1. Rb4K4Ag4AsP3 (Cm): GAM (remark: doubtful: it includes the strain energy of another functional's geometry) excess enthalpy over a mechanical mixture of P21/m RbKAgP and P21/m RbKAgAs 1.295 meV per atom
2. Rb2K2Ag2AsP (Pm): HSE excess enthalpy over a mechanical mixture of P21/m RbKAgP and P21/m RbKAgAs 0.680 meV per atom